DFT results

TASK run on C₁₈H₁₅BrF₃NO (#1) finished: computed E_g^dir = 4.346 eV
TPSSh run on Sc₂S₂Te (#71) finished: computed E_g^dir = 1.986 eV
ωB97X run on K₄CuAgSbBi (#8) finished: computed E_g^dir = 5.620 eV
HSE run on HfSiO4 (Cmmm), -1.2% biaxial strain in the (010) plane finished: computed E_g^dir = 3.625 eV, direction-averaged hole mass m_h (harmonic mean) = 1.623 m₀, strain-induced change in total energy = 8.197 meV per atom, average in-plane normal stress (+ tensile, − compressive) = -10.65 GPa
GGA-PBEsol run on Zn2HgSe2Te (Cm) finished: computed E_g^dir = 0.242 eV
PBEsol0 run on tungsten trioxide (#60), +3.6% uniaxial strain parallel to [001] finished: computed E_g^dir = 3.456 eV [experiment: unstrained WO3 (P21/c): smallest direct gap 3.5 eV (direct optical gap, photoelectrochemical)]
r²SCAN50 run on Hg2Zn3Se4Te (R3m), at 6 GPa finished: computed E_g^dir = 3.129 eV
RS-DDH run on InAl₄P₄As (#82) finished: computed E_g^dir = 2.726 eV
GW (G0W0@r²SCAN) run on KInF₃ (#146) finished: computed E_g^dir = 6.511 eV
HSE run on silver indium selenide (#84), ε = +1% along [100], all other strain components zero finished: computed E_g^dir = 3.561 eV, direction-averaged hole mass m_h (harmonic mean) = 1.150 m₀, strain-induced change in total energy = 0.062 meV per atom, tension-positive uniaxial stress = 0.076 GPa [experiment: unstrained AgInSe2 (chalcopyrite, I-42d): band gap 1.2 eV (298 K)]
HSE run on In₄B₃P₆Sb (#160) finished: computed E_g^dir = 0.166 eV
MS2 run on Ga₂AlPSe₃ (#8) finished: computed E_g^dir = 1.065 eV
r²SCAN+D3(BJ) run on C10H12N2O8S2 (P-1), -2% biaxial strain in the (001) plane finished: computed E_g^dir = 3.835 eV
BEEF-vdW run on Ag2HgSiS3Se (Cm) finished: computed E_g^dir = 0.514 eV
HSE06+D3(BJ) run on In₂AlGaSe₆ (#160), -1.5% uniaxial strain parallel to [11-20] finished: computed E_g^dir = 1.429 eV
r²SCAN+rVV10 run on SnBiSbTe₄ (#11), using the GeBiSbTe₄ cell parameters finished: computed E_g^dir = 0.431 eV
RS-DDH run on LaYbH2O4 (Pm), -2.4% biaxial strain in the (100) plane (remark: 4f levels left out) finished: computed E_g^dir = 6.375 eV, median energy of optical transitions = 12.52 eV
GGA-PBEsol run on strontium magnesium fluoride (#63) finished: computed E_g^dir = 6.395 eV
DFT-LDA run on Li4HF3 (Pm-3m) finished: computed E_g^dir = 6.661 eV
HSE run on hexagonal germanium dioxide, +0.75% uniaxial strain parallel to [1-100] finished: computed E_g^dir = 5.613 eV [experiment: unstrained GeO2 (hexagonal, quartz type, P3121): band gap 6.6 eV]
evGW0@r²SCAN run on MgHg₃Se₂Te₂ (#35) finished: computed E_g^dir = 0.593 eV
DFT-LDA run on Y₄Hf₃Zr₃O₁₈ (#8), at p = 5 GPa finished: computed E_g^dir = 2.849 eV
DFT-LDA run on C₂N₄O₄Te₃ (#15), -1.2% uniaxial strain parallel to [010] finished: computed E_g^dir = 0.745 eV
HSE run on Pb₄SrTe₅ (#166), (0001) in-plane biaxial strain of +1.6%, no out-of-plane cell relaxation finished: computed E_g^dir = 1.504 eV